Calculated properties

With PBEsol on rescaled r2SCAN geometries, we obtain for a free-standing 3.01 nm thick (11-20) film of hexagonal Os in No. 194 (thickness of 22 atomic planes) (remark: functionals differ widely on its moments) a maximum atomic magnetic moment of 0.00 μB.

With HSE06 on r2SCAN geometries, we obtain for a hydroxyl's O at interstitial H (charge +1) in amorphous ternary oxide containing indium and gallium in a mole ratio of 1 to 5 (remark: such values missed their lab check; a learned potential made the glass; some sites include a lasting rearrangement of the glass) a ¹⁷O C_Q magnitude (mean of the 9 sites with 1 In and 1 Ga neighbors) of 5.88 MHz and a ¹⁷O C_Q magnitude (mean of the 4 sites with 1 In and 2 Ga neighbors) of 4.54 MHz.

Calculations on P on Si's site near Si on Co's site in cubic CoSi in No. 198 with r2SCAN + defect scattering theory (remark: not checked against measurements; only the initial slope, as a whole at.% may add far less; another form has nearly the same energy; may not be converged with the cell's size) yield a residual resistivity per atomic percent in the dilute limit of 4190 μΩ cm per at.%.

With DFT (r2SCAN), we obtain for barium replacing zirconium in monoclinic ZrO₂ in No. 14 (total magnetic moment 2 μB for q = +2 and 1 μB for q = +1) (remark: the same atoms are lower as another defect; one charge would lose its carrier to a band; from an extrapolated curve; such values missed their lab check) an E(q = +2, R_eq of q = +1) − E(q = +2, R_eq of q = +2) of 0.76 eV and a Huang-Rhys parameter for charge state +2, from the relaxed geometry of charge state +1 of 21.

With LAK on r2SCAN geometries, we obtain for an O atom (bonded to 2 In and 1 Zn at 1.95 to 2.08 Å) in a-In–Ga–Zn–O with cation ratio In:Ga:Zn = 2:3:1 (undefected host, quenched structure no. 7) (remark: such values missed their lab check; a learned potential made the glass) a C_Q (e²qQ/h) of ¹⁷O of 4.83 MHz.

With r2SCAN+rVV10//rev-vdW-DF2, we obtain for bond scission in SiH₂F₂* yielding SiHF₂* + H* on Si-terminated HfSi(210) (axes chosen so that b < c < a) (remark: not checked against measurements) a ΔE of reaction with adsorbates at infinite separation of 0.38 eV.

Calculations on Mg on Si's site next to Si on C's site in 4H-SiC in P63mc (4H polytype, charge +1, spin 1/2, on the hexagonal site of Si and the quasi-cubic site of C, about Cs symmetry, nucleus: Si with 3 C at 1.87 to 1.90 Å and 1 Si at 2.30 Å, 2.3 Å from the atom with the most spin) with hybrid DFT (HSE06) (remark: this charge is never the stable one) yield a ∫(ρ↑ − ρ↓) dV over the atom's Voronoi cell of 0.008 electrons, a PAW-sphere s spin population of the atom of -0.001 electrons, a site-projected net spin of p character (PAW sphere) of -0.003 electrons and an atomic d spin population ρ_d (PAW sphere) of 0.003 electrons.

Calculations on interstitial Nb in Ta4N5 in I4/m with DFT (r2SCAN) yield a Bader charge on Nb of 1.58 e, a Nb site moment, m(Nb) of 0 μB, a defect relaxation volume of 7.1 Å3 and a d_min(Nb-N) of 2.21 angstrom.